{"formula": "Mg₃ZnTeSe₃", "sg": "Imma", "xc": "GGA-PBEsol", "remark": "doubtful: the cell and its end members may not have kept one structure", "ΔE_mix vs. Cmmm Mg₃ZnTe₄ and Cmmm Mg₃ZnSe₄ [meV atom⁻¹]": 26.43}
{"formula": "Mg₆Zn₂Te₇Se", "sg": "Imm2", "xc": "GGA-PBEsol", "remark": "doubtful: the cell and its end members may not have kept one structure", "ΔE_mix vs. Cmmm Mg₃ZnTe₄ and Cmmm Mg₃ZnSe₄ [meV atom⁻¹]": 0.561}